Simulation summary

Mg2Rh2Si (P4/mbm)
functional: DFT (PBEsol)
DOS within ~0.4 eV of EF: 0.399 states/eV per atom

Zr2Pd9Cu (P4/mmm), Ti_{Zr} center, 1 in 4
functional: DFT (PBEsol)
DOS within ~0.4 eV of EF: 0.662 states/eV per atom

Sc2Pd5Au5 (C2/m), Zn substituting for Au (next to 4 Au, 6 Pd and 2 Sc), 1 in 15
functional: MS-PBEl
DOS within ~0.4 eV of EF: 0.316 states/eV per atom

PdNi4In (F-43m), Cu substituting for Ni, 3.12% Cu
functional: hybrid DFT (HSE06)
DOS within ~0.4 eV of EF: 0.586 states/eV per atom

Ni2Ge (P6_3/mmc), Cr_{Ge} center, 25% Cr
functional: vdW-DF-cx
DOS within ~0.4 eV of EF: 0.836 states/eV per atom
DOS spin polarization near EF: 17.59 %
net μ_spin per cell: 2.905 μ_B
max. atomic spin moment ms: 2.305 μ_B

PdPt2Sb2 (R-3m)
functional: DFT (PBEsol)
DOS within ~0.4 eV of EF: 0.383 states/eV per atom

Ca2Zn3Ga4Al (P-4m2)
functional: r2SCAN+SOC
DOS within ~0.4 eV of EF: 0.272 states/eV per atom

ordered HfTa0.5Nb1.5N3 (P3m1), neutral V_{Nb} center (site 1 of 3), 48-atom cell
functional: DFT (PBEsol)
DOS within ~0.4 eV of EF: 0.295 states/eV per atom